Computed values

- the reaction Ru(PhEt)(chd)* → Ru(chd)* + PhEt* on Ru(10-15) precovered with 5.9 NH per nm², 1.69 nm² cell, PhEt: ethylbenzene, chd: 1,3-cyclohexadiene: optB88-vdW//rev-vdW-DF2 (remark: the same calculation in rev-vdW-DF2 missed its lab check on clean surfaces' barriers; the layer rearranges into a higher form than its reference, and a lower one may exist; the search may have missed a lower arrangement of the layer) apparent activation energy relative to the gas-phase reactant -2.49 eV
- the reaction Rh(acac)(cod)* → Rh(cyclo[CH2CH2CHCHCH2CHCHCH])(acac)* + H* on Rh(211) precovered with 7.3 CO per nm², 1.78 nm² cell, acac: acetylacetonate, cod: 1,5-cyclooctadiene: rev-vdW-DF2 (remark: this method missed its lab check on clean surfaces' barriers; any barrier to entering the layer is left out) apparent activation energy relative to the gas-phase reactant -0.60 eV
- the reaction Mo((CH3)3CN)2Cl2* → Mo(CH3C(CH2)(CH3)N)((CH3)3CN)Cl2* + H* on Mo(110) precovered with 9.1 NH per nm², 1.75 nm² cell: rev-vdW-DF2 (remark: this method missed its lab check on clean surfaces' barriers; the layer has a lower arrangement that the search missed; the layer rearranges into a higher form than its reference, and a lower one may exist) apparent activation energy relative to the gas-phase reactant -2.40 eV, ETS(covered) − ETS(clean), both relative to the gas phase 2.43 eV
- elementary step CH3CH(CH3)OH* → CH3C(CH3)OH* + H* on PF3-covered Ir(111) with 2.9 preadsorbed PF3 per nm², in-plane cell area 1.03 nm²: r2SCAN+rVV10//rev-vdW-DF2 (remark: the same calculation in rev-vdW-DF2 missed its lab check on clean surfaces' barriers; any barrier to entering the layer is left out) apparent activation energy relative to the gas-phase reactant -0.31 eV